| compound | space group | system | theory | result |
|---|---|---|---|---|
| hexagonal HfZrTiN3 | #187 | C_N (next to 3 Hf, 2 N and 3 Ti), 1 of 24 replaced | GGA-PBEsol | density of electronic states g(E) within roughly 0.4 eV on either side of the Fermi level 0.276 states/eV per atom |
| orthorhombic Y3Pt2PdIn2Sn | #38 | - | PET-OMat-S (machine-learned potential) | bulk modulus K 94 GPa |
| MAX-phase Ti2GaN | - | Hf_Ti, 1 of 16 replaced | r²SCAN | density of electronic states g(E) within roughly 0.4 eV on either side of the Fermi level 0.415 states/eV per atom |
| trigonal U2PN2 | #164 | (11-20) facet, 5.6 Å thick film | GGA-PBEsol | surface energy σ 1.78 J/m^2 |